Calculated properties

glassy (SnO₂)₀.₅₅₄(MgO)₀.₂₅₆(HfO₂)₀.₁₆₄(In₂O₃)₀.₀₂₆ by r²SCAN+rVV10 (remark: a learned potential made the glass) => density 6.533 g/cm³, Young's modulus 133 GPa, mean coordination of the cations 5.78, mean bond length 2.078 Å, formation energy -2.33 eV/atom
melt-quenched amorphous W₆₇Si₃₃ by r²SCAN (remark: a learned potential made the glass) => density 14.58 g/cm³, mean coordination 12.3, mean bond length 2.788 Å, formation energy 0.132 eV/atom